When thiogallate-type Al₂CdS₄ is calculated with hybrid DFT (HSE06), the theoretical smallest valence-to-conduction band separation at the same k-point is 4.08 eV. In the lab, it shows a band gap of 4.2 eV (tetragonal, approximate). When Tl₃SO₄F [No. 225] is calculated with hybrid DFT (HSE06), the theoretical smallest valence-to-conduction band separation at the same k-point is 4.16 eV. When Mg₂EuCs₂Te₄ [No. 46] is calculated with DFT (PBE), the theoretical smallest valence-to-conduction band separation at the same k-point is 0.51 eV. When FeF4 [P21/c] is calculated with r2SCANh, the theoretical smallest valence-to-conduction band separation at the same k-point is 3.01 eV and the calculated density is 3.51 g/cc.